Q: What does r2SCAN+rVV10 give for BaTiO3 perovskite (1 W_Ti + 1 Ba vacancy per 8 f.u.) (most stable configuration found, fully relaxed, R3m symmetry, pseudocubic a ≤ b ≤ c) (remark: not checked against measurements; includes local shifts around the defects)?
A: The mean polar off-centring of titanium along the a axis is 0.106 Å, the average polar displacement of Ti along b is 0.106 Å and the site-averaged Ti polar displacement δc is 0.106 Å.

Q: What does r2SCAN+rVV10 give for Ca-alloyed RP Sr5Ti4O13 (2 Sr → Ca per 2 f.u.) (lowest arrangement found, stress-free, space group Cc, the ideal Ruddlesden-Popper cell's axes a ≤ b) (remark: not checked against measurements; includes local shifts around the defects)?
A: The mean polar off-centring of titanium along the a axis is 0.021 Å, the average polar displacement of Ti along b is 0.021 Å and the site-averaged Ti polar displacement δc is 0.006 Å.